When an N vacancy with added H near the interface of Si3N4 on the polar faces of GaN (1.4 Å from the N-face GaN (000-1) interface (interface 2) into the amorphous Si3N4) is calculated with HSE06 (remark: one site in one model; the passivant doesn't stay bonded at the defect; its depth differs with its charge; this method missed its lab check), the defect transition level (+2/0) above E_V of GaN is 2.71 eV. We ran HISS on C on Ga's site with added H near the interface of Al2O3 on GaN(0001) (5.9 Å into the GaN from interface 1, the Ga face, (0001), of GaN against Al2O3) (remark: one site in one model; the passivant doesn't stay bonded at the defect; the same calculation in HSE06 missed its lab check) and found that its defect transition level (+2/0) above E_V of GaN is 2.57 eV.